## MgHf2O5(010) surface (space group Cmcm, #63), 10.3 Å film
PBE results
electron affinity: 3.6 eV

## B4N3P (space group Cm), (010) surface, 4.1 Å film
PBEsol results
electron affinity: 5.8 eV

## PtSSe (space group P2_1/m, #11), 2D sheet, 3 layers
PBE+D3(BJ) results
electron affinity: 4.8 eV

## Cs4PdNiSb4(010) surface (space group C2/m, #12), 15.1 Å film
PBE results
remark: doubtful: the cells may differ in a second way, such as a distortion that only some of them made, so their differences needn't come from the stated change
electron affinity: 2.1 eV

## IrSbTe(100) surface (space group Pca2_1, #29), 12.8 Å film
r²SCAN results
electron affinity: 4.6 eV

## HgCd2S2Se(11-20) surface (space group P3m1, #156), 6.4 Å film
LDA results
electron affinity: 4.7 eV

## Sn2SSe3 (space group Pc), sheet, 2 layers
HSE06@PBE results
remark: doubtful
electron affinity: 5.0 eV

## Mg3ZnO4 (space group P4/mmm), (110) surface, 8.5 Å film
PBE results
electron affinity: 1.9 eV

## plumbous bromide (PbBr2) (space group P6_3mc, #186), 2D sheet, 1 layer
LDA results
electron affinity: 4.4 eV

## tetradymite-type Sb2SeTe2, 2D sheet, 3 layers
PBE+D3(BJ) results
electron affinity: 4.4 eV

## cubic strontium difluoride(111) surface, 13.5 Å film
PBEsol results
electron affinity: 1.4 eV

## wurtzite carborundum(10-10) surface, 10.7 Å film, hydrogen-capped
r²SCAN results
electron affinity: 2.0 eV

## GeSb2S2Te2 (space group R3m), sheet, 1 layer
LDA results
remark: doubtful
electron affinity: 5.6 eV

## ordered Mg0.6Zn0.4O(110) surface (space group I4/mmm, #139), 8.5 Å film
PBE results
electron affinity: 2.7 eV

## In2AlAs3 (space group P3m1), (11-20) surface, 6.3 Å film
PBEsol results
electron affinity: 4.7 eV

## Ag2AlGaAs2I2(100) surface (space group C2, #5), 12.3 Å film
HSE06@PBE results
electron affinity: 3.8 eV